| crystal | method | remark | ΔV$_T$ [V] | added thickness [Å] | formation energy per cation from the crystalline oxide [eV] |
|---|---|---|---|---|---|
| (Sc,Te)O$_x$-inserted amorphous SiO$_2$/HfO$_2$ (inserted cations: 75% Sc, 25% Te) | r2SCAN | a learned potential made the glass | -0.342 | 2.44 | 0.062 |
| (Li,Zr)O$_x$-inserted amorphous SiO$_2$/HfO$_2$ (inserted cations: 50% Li, 50% Zr) | r2SCAN | a learned potential made the glass | -0.485 | 1.78 | -0.191 |